## (-111)-oriented monoclinic ZrO2 after surface hydroxylation (4.5 × 10¹⁴ OH/cm² in bridging sites), surface Zr atom (bonded to 6 O, and to N of the adsorbate; 1.5 Å below the adsorbate-free surface's top heavy atom) beside reacted Hf(NEtMe)4 (turned into C12H33HfN4 (with H from the slab, on O and Zr)), adsorbate coverage of 0.75 per nm²
r²SCAN ΔSCF on r²SCAN+rVV10 geometries results
remark: its lab check passed, but had no case like this; its calibration, in a metal, may not carry over; other products may be lower; less sure for a transition metal in a compound
zirconium 3d5/2 ionisation energy referred to the adsorbate-free surface's vacuum level after calibration against a single measured line: 186.22 eV

## β-Si3N4(0001) with 6.0 NH2 and 6.0 NH per nm², Zr atom (in Cl3Zr; bonded to 3 Cl, and to 4 N of the surface) of the adsorbed product of the step N-H* + ZrCl4 → N-ZrCl3* + HCl, coverage 0.67 per nm²
PBEsol ΔSCF on r²SCAN+rVV10 geometries results
remark: its lab check passed, but had no case like this; its calibration, in a metal, may not carry over; the product may have lower forms; less sure, as electrons probably drifted into a level that the hole pulls down; less sure for a transition metal in a compound
zirconium 3d5/2 ionisation energy referred to the adsorbate-free surface's vacuum level after calibration against a single measured line: 184.99 eV